With PBEsol + harmonic transition-state theory on rescaled r²SCAN geometries and vibrations, we obtain for Nᵢ diffusion in TiB₂ in P6/mmm (fastest diffusion direction [001], 1 bar N₂, dilute limit assumed, compound formation neglected) (remark: not checked against measurements; one hop wasn't confirmed by a DFT saddle, so a barrier may be higher; reaching this path from the most stable site may cost more) a log10 of the permeability in atoms/(m s) (100 °C) of -48.1, a log10 of the permeability in atoms/(m s) (400 °C) of -18.9 and a log10 of the permeability in atoms/(m s) (800 °C) of -5.1.

With optB88-vdW//rev-vdW-DF2, we obtain for the reaction CHCHCHCC* → CHCHCH* + C2* on Al/Cu-terminated η2-CuAl(001) (axes b < c < a) (remark: the same calculation in rev-vdW-DF2 missed its lab check; the surface itself rearranges) an activation barrier from the adsorbed reactant of 0.90 eV.

Calculations on the conversion of HBr and Cd(OH)(SeH)(H₂O)₂ to CdBr(OH)(H₂O)₂ and SeH₂ in an aqueous medium (undissociated solutes at 1 mol L⁻¹ in pure water, no explicit solvent molecules) with PBE0-D3(BJ)/SMD//B3LYP-D4 (remark: checked against only a few measurements) yield a Gibbs energy of reaction at 25 °C of -44.0 kJ/mol.

With HSE06 on r²SCAN geometries, we obtain for a Ga atom (neighbours O at 1.83, 1.83, 1.86 and 1.88 Å; nearest metal Ga at 2.82 Å; 4.97 Å from the defect) at an O vacancy holding one H (charge 0; as H on metal; the missing O was bonded to 3 Ga; nearest metals Ga at 1.9 Å, Ga at 2.1 Å, Ga at 2.3 Å, Ga at 3.1 Å and Ga at 3.1 Å) in amorphous Ga₂O₃ (remark: a learned potential made the glass; this form is never the stable one in HSE06) a net s spin on the atom (in its PAW sphere) of 0.005 electrons, a net p spin on the atom (in its PAW sphere) of 0.004 electrons and a net d spin on the atom (in its PAW sphere) of 0.001 electrons.

With r2SCAN, we obtain for an interfacial N dangling bond backed by three Ga, with F added, in Si₃N₄ on the polar faces of GaN (d = 1.1 Å into GaN, interface 2: N-polar GaN(0001̄)/Si₃N₄) (remark: one site in one model; a lower structure may be missing; the passivant doesn't stay bonded at the defect; the defect moves or rebonds away from this site; its depth differs with its charge; the same calculation in HSE06 missed its lab check) a transition level above valence band of GaN (-1/-2) of 1.21 eV.

With r2SCAN, we obtain for an O atom (bonded to 3 Ga; 3.92 Å from the defect) at an O vacancy (charge +2; the missing O was bonded to 4 Ga; nearest metals Ga at 2.0 Å, Ga at 2.1 Å, Ga at 2.3 Å, Ga at 2.4 Å and Ga at 3.6 Å) in amorphous Ga-Zn oxide (Ga:Zn = 5:1) (remark: such values missed their lab check; a learned potential made the glass) a quadrupole coupling C_Q of ¹⁷O of 5.38 MHz and a field-gradient asymmetry η of 0.78.

Calculations on an O atom (neighbours Zn at 1.91 Å (which has 3 O), Zn at 1.98 Å (4 O), Zn at 2.10 Å (4 O), In at 2.36 Å (5 O); 2.61 Å from the defect) at an O vacancy (charge 0; the missing O was bonded to 2 In and 2 Zn; nearest metals Zn at 1.8 Å, In at 2.2 Å, In at 2.2 Å, Zn at 2.4 Å and Zn at 3.1 Å) in amorphous In-Zn oxide (In:Zn = 1:3) (1 eV broadening, energy scale calibrated to ZnO's measured peak) with r²SCAN with half a core hole (remark: not checked against measurements; a learned potential made the glass; it may ionize in a larger cell) yield a peak cross-section of the O K-edge absorption (1st of 2 peaks) of 1.08 Mb and a peak cross-section of the O K-edge absorption (2nd of 2 peaks) of 0.63 Mb.

Calculations on the etch step (*Ge)2(*GeH)GeF + H2O(g) → (*Ge)2GeF(OH) + *GeH2 (H2O breaking the Ge-Ge dimer bond) on Ge(100)-(2×1):H with one H per dimer atom (cell area 1.28 nm²) with transition-state theory on HSE06-D3(BJ)//r²SCAN+rVV10 (remark: r2SCAN+rVV10 missed its lab check on barriers) yield a log10 of the rate constant of crossing the barrier in s⁻¹ (from the adsorbed state, 25 °C) of -8.6, a log10 of the rate constant of crossing the barrier in s⁻¹ (from the adsorbed state, 250 °C) of -0.1 and a log10 of the rate constant of crossing the barrier in s⁻¹ (from the adsorbed state, 600 °C) of 4.3.